crystal; space group; functional; result
Ca2NbVO6; P-1; r²SCAN+U; "field gradient Vzz (Ca) -2.46 ×10²¹ V/m²; field gradient's asymmetry (Ca) 0.41; quadrupole coupling size (Ca) 2.43 MHz; highest NQR line (Ca) 0.511 MHz; field gradient Vzz (Nb) -3.06 ×10²¹ V/m²; field gradient's asymmetry (Nb) 0.22"
AgCuGe2Te4; Fmm2; r²SCAN+rVV10; "field gradient Vzz (Ge) 2.59 ×10²¹ V/m²; field gradient's asymmetry (Ge) 0.01; quadrupole coupling size (Ge) 12.3 MHz; highest NQR line (Ge) 2.05 MHz"
Y3Ag2Al4; C2/m; r2SCAN; "field gradient Vzz (Ag) 13.2 ×10²¹ V/m²; field gradient's asymmetry (Ag) 0.16"
Sr2YUO6; P21/c; r²SCAN+U; "field gradient Vzz (Sr) -5.38 ×10²¹ V/m²; field gradient's asymmetry (Sr) 0.21; quadrupole coupling size (Sr) 39.7 MHz; highest NQR line (Sr) 6.60 MHz; field gradient Vzz (Y) 2.11 ×10²¹ V/m²; field gradient's asymmetry (Y) 0.31"